Simulation summary

According to RPBE, interstitial B at the coincidence interface of NiAl(110) with O-terminated α-quartz SiO2(0001) (one solute atom per 1.74 nm², matched at 15:8 surface cells, rotated by 30°, SiO2 strained by 2.9% and 0.8%) (remark: not checked against measurements; an idealized interface, with no sites tried inside the SiO2; the partner has distorted) has a ΔE_seg for the preferred segregation site, vs an interstitial site in bulk NiAl (<0 = bound) of -3.13 eV.

According to GGA-PBEsol, interstitial O at the Σ7 (321)[-111] symmetric tilt grain boundary in CsCl-type NiAl (one solute atom per 0.92 nm²) (remark: not checked against measurements) has a ΔE_seg for the preferred segregation site, vs an interstitial site in bulk NiAl (<0 = bound) of -1.33 eV.

At the r²SCAN level, interstitial C at the coincidence interface of NiAl(110) with Ta-terminated WC-type TaN(0001) (most stable interstitial configuration, interfacial area of 1.51 nm² per solute, 13:20 surface-cell matching, rotated 16.1°, strains of 1.5% and -0.6% applied to TaN) (remark: not checked against measurements; an idealized interface, with no sites tried inside the TaN) shows a segregation energy referenced to an interstitial site in bulk NiAl (negative values favor segregation) of -3.01 eV.

According to r²SCAN, the H interstitial at the coincidence-lattice interface between NiAl(110) and Ru(0001) (1 solute per 0.93 nm², 8:15 surface unit cell match, twist angle 30°, Ru strain -0.2% and -2.2%) (remark: not checked against measurements; an idealized interface, with no sites tried inside the Ru) has a ΔE_seg for the preferred segregation site, vs an interstitial site in bulk NiAl (<0 = bound) of -0.60 eV.

At the RPBE+D4 level, interstitial B at the coincidence interface of NiAl(110) with two sheets of graphene (a single solute atom per 1.04 nm², 9:20 in-plane cell ratio, misoriented by 30°, graphene strained 0.8%/-1.2%) (remark: not checked against measurements; an idealized interface, with no sites tried inside the graphene) shows a ΔE_seg for the preferred segregation site, vs an interstitial site in bulk NiAl (<0 = bound) of -1.94 eV.